Simulation summary

With vdW-DF-C09, we obtain for SrMg4Ag2 (001) (P4_2/mnm) (4.6 Å film) (remark: doubtful: it includes the strain energy of another functional's geometry) an E_surf of 1.05 J m⁻².

Calculations on Nb14PtSn (Cmmm) with r²SCAN yield a lattice parameter along the a axis of 6.863 Å, a lattice constant b of 9.233 Å and a lattice constant c of 9.094 Å.

With AM05, we obtain for the N_O defect (site 4 of 8) in CdZnGeO4 (Cm) (4.17% N) a calculated energy of the lowest unoccupied state relative to the highest occupied state of 0.184 eV.

Calculations on MgSe2 (R-3m) with r²SCAN yield a calculated largest energy gap near the Fermi level of 0.239 eV and a calculated energy of the lowest unoccupied state relative to the highest occupied state of 0.239 eV.

With GGA-PBEsol, we obtain for RbLi2BiCl6 (R-3) a C13 of 7.58 GPa, a C33 of 22.95 GPa, a C44 of 5.19 GPa, a polycrystalline Poisson's ratio ν (Hill average) of 0.284, an aggregate compressional wave velocity V_P of 2.914 km/s and a polycrystalline transverse sound velocity of 1.600 km/s.

With HSE, we obtain for the Hf_Ti defect (site 1 of 3) in Ti3Ta4VC4 (P3m1) (1 in 12) a density of states within about 0.4 eV of the Fermi energy of 0.420 states/eV per atom.

With PBEsol+D3(BJ), we obtain for a nanosheet of In2Si2Te5S (remark: doubtful: it includes the strain energy of another functional's geometry) an E_mix (reference: InSiTe3 and InSiS3 sheets of the same type) of 10.24 meV per atom.

Calculations on the Sr_Y defect in CaYIr4 (F-43m) (1 in 4) with vdW-DF3-opt2 yield a ΔE_sub of 1.58 eV.

With HSE, we obtain for VB3 (C2/m) a formation energy from the elements of -0.58 eV atom⁻¹.

Calculations on ScHf4Rh5 (110) (P4/mmm) (9.2 Å film) with r2SCAN+SOC (remark: doubtful: it includes the strain energy of another functional's geometry) yield an E_surf of 1.57 J m⁻².

With HSE, we obtain for the Si_Ga defect in Mg4Au3Ga (P4/mmm) (1 in 4) a density of states within about 0.4 eV of the Fermi energy of 0.269 states/eV per atom.

With r²SCAN, we obtain for CaLa2Ru (100) (C2/m) (18.8 Å film) a WF of 2.69 eV.

With HSE, we obtain for SrYIr4 (F-43m) a density of states within about 0.4 eV of the Fermi energy of 0.575 states/eV per atom.

Calculations on the C_N defect (site 5 of 8) in W2Mo5CrN8 (P3m1) (12.5% C) with PBEsol+DMFT yield a maximum long-time d-shell magnetic moment in the paramagnetic phase of 0.752 μB and a largest unscreened (instantaneous) d-shell local moment of 2.031 μB.

With r²SCAN, we obtain for TlSO2F (P21/m) a volume of 18.8 Å³/atom.

Calculations on PdSn (Pnma) with HSE (remark: doubtful: it includes the strain energy of another functional's geometry) yield a formation energy from the elements of -0.67 eV atom⁻¹.

Calculations on a neutral S vacancy (site 7 of 7) in WMo3S7Te (Pm) (24-atom cell) with HSE06+D3(BJ) yield a calculated largest energy gap near the Fermi level of 0.452 eV and a calculated energy of the lowest unoccupied state relative to the highest occupied state of 0.452 eV.

Calculations on a film with its surfaces parallel to the (100) planes of ZrPd2Zn2 (about 11 Å thick (on the ordered crystal's own axes), with Pt for the outermost Pd) with HSE yield a density of states within about 0.2 eV of the Fermi energy of 0.557 states/eV per atom.

Calculations on the B_Ni defect in nickel orthosilicate (Fd-3m) (1 in 8) with r²SCAN yield a lattice parameter along the a axis of 8.108 Å, an average of the 6 shortest interatomic distances from the doping site of 1.938 Å and a ΔV/V (per-atom volumes) of 2.179 %.

Calculations on a film with its surfaces parallel to the (100) planes of ZrRu2Si2 (about 8 Å thick (on the ordered crystal's own axes), with Pd for the outermost Ru) with HSE yield a calculated band gap E_g of 0.00 eV.

With GGA-PBEsol, we obtain for the H_i (q = 0) defect in BaMnAs2O8 (C2/m) (36-atom cell, from the pure elements) (remark: not the ground state) a ΔE_f of -0.54 eV.

With r²SCAN, we obtain for Zr3TiO8 (Pm) an average distance between Ti and its 6 nearest neighbours of 2.002 Å and an average distance between Zr and its 6 nearest neighbours of 2.100 Å.

With LDA, we obtain for Ga2Al2NP3 (010) (Cm) (7.3 Å film) an ionization energy of 5.67 eV.

With HISS, we obtain for PtNi2Cu5 (100) (I4/mmm) (9.0 Å film) a WF of 4.89 eV.